According to DFT (LDA), a (010)-oriented surface of vanadia (V₂O₅) (#59) (5.8-Å-thick slab) has an electron affinity (EA) of 5.51 eV. Measurements on V2O5 (Pmmn) find an electron affinity of 6.46 eV.
At the HSE06@PBE level, a (111)-oriented surface of cesium hexachlorohafnate (Cs₂HfCl₆) (#225) (11.9-Å-thick slab) shows an electron affinity (EA) of 1.95 eV.